gaseous ZrCp2Cl2, name: dichlorobis(cyclopentadienyl)zirconium; ωB97X-D3(BJ); shortest centre–ligand Zr–C bond distance 2.481 Å; maximum Zr–C distance (central atom to ligand) 2.522 Å; centre-to-ligand Zr–Cl distance 2.412 Å; Cl-Zr-Cl bond angle 100 °; minimum chlorine–zirconium–cyclopentadienyl angle 105 °; greatest angle between the Zr–Cl and Zr–Cp vectors 107 °